Simulation summary

According to PBEsol, tetragonal PdCoFe2 in P4/mmm (-1.5% (001) biaxial strain, out-of-plane dimension fixed) has a mean distance to the nearest neighbour of 2.466 Å, a shortest distance from Co to its first shell of neighbours of 2.411 Å and a longest distance from Co to its first shell of neighbours of 2.661 Å. According to PBE, rhombohedral Sn3Ru4Si in R3 (at the lattice parameters of Ru4Ge3Si) has a mean distance to the nearest neighbour of 2.477 Å and a mean distance from the Sn site to its 13 nearest neighbours of 2.796 Å. At the PBE level, rhombohedral Li2GeTeO6 in R3 (at the lattice parameters of Li2ZrTeO6) shows a mean distance to the nearest neighbour of 1.987 Å and a mean distance from the Ge site to its 6 nearest neighbours of 2.008 Å. According to PBEsol, orthorhombic Nb3TaO8 in Cmmm (+0.5% [001] uniaxial strain) (remark: doubtful: the cell may not be fully relaxed) has a mean distance to the nearest neighbour of 2.012 Å, a shortest distance from Nb to its first shell of neighbours of 2.004 Å and a longest distance from Nb to its first shell of neighbours of 2.078 Å.